ordered Mg0.5Cd0.25Zn0.25O (space group No. 156) by MACE-MPA-0+D3(BJ) (machine-learned potential) → atomic volume 13.0 Å^3/atom
wurtzite-derived ZnSiN2 by DFT (PBE) → atomic volume 10.6 Å^3/atom